formula	symmetry	case	method	result
ordered Ge₀.₆Sn₀.₄Se₀.₂Te₀.₈	Imm2, No. 44	+3% biaxial strain parallel to (001)	SevenNet-l3i5 (machine-learned potential)	E_strain 13.05 meV per atom; mean biaxial stress (tension positive) 2.345 GPa
VNi	P4/mmm	-	TM	mean atomic volume 11.6 Å³ per atom